DFT results

| formula | space group | case | functional | remark | result |
|---|---|---|---|---|---|
| ScCo4Bi | F-43m | - | r2SCAN meta-GGA | - | highest magnetic moment on any atom 1.76 μB; magnetisation μ_0M 0.81 T; abs(P(E_F)) 99 %; energy of the lowest non-ferromagnetic order relative to the ferromagnetic state 44 meV per magnetic atom |
| HfTiTaC2N | P63mc | - | r2SCAN meta-GGA | - | bulk modulus B_0 286 GPa |
| Pt4CdTlB2 | I-42m | - | DFT (PBEsol) | - | ΔE_f -0.17 eV atom⁻¹ |
| PbIn32Sn8S31 | R3 | - | r2SCAN meta-GGA | - | net magnetic moment μ 0.00 μ_B/atom |
| RbAgZrSeS2 | P21/m | gap: HSE06, wavelength: 589, thickness: 500 | r2SCAN meta-GGA | - | calculated Kane energy at the minimum direct band gap 0.00 eV |
| IrPt7Si4 | P-43m | - | r2SCAN meta-GGA | - | rigidity modulus 76 GPa; Young's modulus (Y) 206 GPa |
| CsYAc2Sb2Te2 | R-3m | - | HSE06 hybrid DFT | - | calculated E_gap 0.70 eV |
| CoNi3Ge4(001) | Pm | - | r2SCAN meta-GGA | on the second side of (001), next to Co, Ge and Ni | E_FS(H2 dissociation, adjacent fragments, r²SCAN) -0.09 eV |
| ZnBe2S3 | Cc | (010) surface | r2SCAN meta-GGA | - | γ_surf 0.63 J/m^2 |
| Sr6Cd2As2Te5 | R-3m | - | r²SCAN+rVV10 | - | rigidity modulus 26 GPa; Young's modulus (Y) 64 GPa |
| Ca2Bi2O7 | C2/c | (110) surface | r2SCAN meta-GGA | may be polar | γ_surf 1.02 J/m^2 |
| Bi2OS2 | P4/nmm | - | the study of doping limits (r²SCAN+rVV10, against HSE06's band edges) | - | p-type doping limit above the VBM 0.48 eV; depth of the n-type pinning level below the bottom of the conduction band -0.03 eV |
| Ba3NiO4 | Cmcm | - | r2SCAN meta-GGA | - | rigidity modulus 41 GPa; Young's modulus (Y) 106 GPa |
| Ta2NbCo3Si3(110) | Pnma | non-spin-polarized | r2SCAN meta-GGA | - | γ_surf 3.05 J/m^2 |
| Mo2B9P13 | R3m | - | r2SCAN meta-GGA | - | ΔE_f -0.43 eV atom⁻¹ |
| TaMnRu2 | Fm-3m | (110) surface | r2SCAN meta-GGA | - | γ_surf 2.57 J/m^2 |